bixbyite indium oxide, Mo-on-In substitution next to a N-on-O substitution, charge +2, C1 symmetry, local vibrational mode: the highest of 4 found about its light atoms, mainly a stretch of Mo-N
functional: RPBE at r2SCAN's lattice
remark: its lab check passed, but had no case like this
mode frequency (harmonic): 901 cm-1

hydroxylated (101) face of α-cristobalite SiO₂ with 4.9 OH nm⁻² present as single silanols, band of the torsion of OH bonded to Si (mixed with the torsion of OH bonded to B; one mode per cell) at the reacting site before the step B-O-H* + HfCl4 → B-O-HfCl3* + HCl (earlier: BCl3 binds at O-H and loses Cl as HCl, then H2O replaces the grafted group's Cl with OH, releasing HCl (twice)), cell area 1.6 nm²
functional: rev-vdW-DF2
remark: such values missed their lab check in r2SCAN+rVV10
harmonic normal-mode frequency: 544 cm-1

α-quartz GeO2 (P3121), N on O's site next to P on Ge's site, charge 0, C1 symmetry, local vibrational mode: the highest of 7, shared by the defect's P and N
functional: r2SCAN
remark: its lab check passed, but had no case like this
mode frequency (harmonic): 1256 cm-1
harmonic vibrational frequency with the defect's ¹⁴N replaced by ¹⁵N: 1224 cm-1

otherwise clean Si(001)-2×1, band of the symmetric Ge-Si stretch of SiH2 bonded to two Ge (one mode per cell) at the reacting site before the step SiH2* → SiH* + H* (bridging neighbouring atoms of two dimers in one row (Ge and Ge)), 2.4 nm² cell
functional: rev-vdW-DF2
remark: less sure, as it couples to atoms that were held
harmonic normal-mode frequency: 301 cm-1

zinc-blende ZnSe (F-43m), interstitial H next to interstitial H, charge 0, D2d symmetry, local vibrational mode: the 3rd highest of 3, mainly a rattling of the whole H2 molecule
functional: r2SCAN
mode frequency (harmonic): 600 cm-1
ω_harm (64-site cell, 1 k-point): 607 cm-1
harmonic LVM frequency ω after D substitution of both H atoms in the defect: 428 cm-1

4H-silicon carbide, antisite C on the Si sublattice next to antisite C on the Si sublattice, 4H polytype, charge +1, C1 symmetry, local vibrational mode: the highest of 5
functional: RPBE at r2SCAN's lattice
remark: may lie within the host's longitudinal optical band
mode frequency (harmonic): 999 cm-1

amorphous InGaZnO₄ surface model (OH coverage = 6.9 nm⁻²), band of the Ga-O stretch of OH bonded to Ga (the higher in wavenumber of 2 such; one mode per cell) at the reacting site after the step O-ZrCl3* + H2O → O-ZrCl2(OH)* + HCl (earlier: ZrCl4 binds at O-H and loses Cl as HCl), cell area 1.2 nm²
functional: r2SCAN+rVV10
remark: such values missed their lab check in r2SCAN+rVV10; one small patch, and a learned potential made the glass; other bonds also changed, which the equation doesn't show; the product may have lower forms
harmonic normal-mode frequency: 675 cm-1
harmonic frequency ω of the deuterated analog (D for H): 659 cm-1

bare Rh(111), band of the umbrella of CH3 bonded to Al and Rh (one mode per cell) at the reacting site after the step AlMe3 → AlMe2* + Me*, 1.0 nm² cell
functional: r2SCAN+rVV10
remark: such values missed their lab check in r2SCAN+rVV10; the product may have lower forms
harmonic normal-mode frequency: 1203 cm-1
harmonic frequency ω of the deuterated analog (D for H): 912 cm-1

theta-alumina, Hf-on-Al substitution next to the H interstitial, charge 0, Cs symmetry, local vibrational mode: the 3rd highest of 3
functional: RPBE at r2SCAN's lattice
ω_harm (100-site cell, 1 k-point): 1335 cm-1

β-Si₃N₄(0001) with 6.0 NH₂/nm² and 6.0 NH/nm², band of the wag of NH2 bonded to Si (mixed with the bend of NH bonded to two Si; one mode per cell) at the reacting site after the step Ru(dmbd)(CO)3 → Ru(dmbd)(CO)2* + CO (dmbd = 2,3-dimethylbutadiene), cell area 1.5 nm²
functional: rev-vdW-DF2
remark: such values missed their lab check in r2SCAN+rVV10; the product may have lower forms; less sure, as it couples to atoms that were held
harmonic normal-mode frequency: 702 cm-1

AlN(10-10), with one NH2 on each top Al and one H on each top N, band of the bend of NH bonded to three Al (the 2nd highest in wavenumber of 3 such; one mode per cell) at the reacting site after the step N-H* + N-Hf(NH2)3* → (N)2Hf(NH2)2* + NH3 (earlier: HfCl4 binds at N-H and loses Cl as HCl, then NH3 replaces the grafted group's Cl with NH2, releasing HCl (three times)), 0.9 nm² cell
functional: r2SCAN+rVV10
remark: the product may have lower forms
harmonic normal-mode frequency: 998 cm-1
harmonic frequency ω of the deuterated analog (D for H): 799 cm-1

clean (110) surface of molybdenum, band of the symmetric Mo-O stretch of O bonded to C and two Mo (mixed with the skeletal bend at O bonded to C and two Mo; one mode per cell) at the reacting site after the step OMe* → H2C=O* + H* (earlier: OMe is adsorbed alone), cell area 1.1 nm²
functional: r2SCAN+rVV10
remark: such values missed their lab check in r2SCAN+rVV10; the product may have lower forms
harmonic normal-mode frequency: 482 cm-1
harmonic frequency ω of the deuterated analog (D for H): 473 cm-1